Computed values

With PET-OMat-S+D3(BJ) (machine-learned potential), we obtain for BiKSTe (R3m, rhombohedral) (remark: without LO-TO splitting) a maximum zone-center phonon frequency (no LO-TO splitting) of 210 1/cm.
Calculations on Ga4PAsSb2 (Pmm2, orthorhombic) with LDA (remark: without LO-TO splitting) yield a maximum zone-center phonon frequency (no LO-TO splitting) of 333 1/cm.
Calculations on MoTi2Zr (P4/mmm, tetragonal) with PET-OMat-S (machine-learned potential) (remark: without LO-TO splitting) yield a maximum zone-center phonon frequency (no LO-TO splitting) of 264 1/cm.
Calculations on WC-type niobium nitride ([11-20], [0001] shear strain component = +3.6%) with HSE06 (remark: without LO-TO splitting) yield a maximum zone-center phonon frequency (no LO-TO splitting) of 600 1/cm.
With r2SCAN, we obtain for MgKPCl6 (P312, trigonal) (+3.6% equibiaxial strain in (10-10)) (remark: without LO-TO splitting) a maximum zone-center phonon frequency (no LO-TO splitting) of 370 1/cm.
With r2SCAN+rVV10, we obtain for ordered Sn0.6Ge0.4S2 (P-3m1, trigonal) (under biaxial strain of -2.4% in the (0001) plane, other dimensions fixed) (remark: without LO-TO splitting) a maximum zone-center phonon frequency (no LO-TO splitting) of 400 1/cm.
With r2SCAN, we obtain for In2Al5P3Bi4 (R3m, rhombohedral) (remark: without LO-TO splitting) a maximum zone-center phonon frequency (no LO-TO splitting) of 420 1/cm.
Calculations on ZnK2RbCsP2 (R3m, rhombohedral) with HSE06 (remark: without LO-TO splitting) yield a maximum zone-center phonon frequency (no LO-TO splitting) of 409 1/cm.
With HSE06, we obtain for Co2NiAl (P4/mmm) (at 12 GPa) (remark: without LO-TO splitting) a maximum zone-center phonon frequency (no LO-TO splitting) of 368 1/cm.
Calculations on K3SbTe4 (I-43m, cubic) with PET-OMat-S (machine-learned potential) (remark: without LO-TO splitting) yield a maximum zone-center phonon frequency (no LO-TO splitting) of 180 1/cm.
Calculations on Pt2Sn2S7Te (Cm, monoclinic) ([001], [010] shear strain component = +5.4%) with r2SCAN (remark: without LO-TO splitting) yield a maximum zone-center phonon frequency (no LO-TO splitting) of 337 1/cm.
Calculations on MoTiHf2N4 (P2/m, monoclinic) with PBEsol (remark: without LO-TO splitting) yield a maximum zone-center phonon frequency (no LO-TO splitting) of 593 1/cm.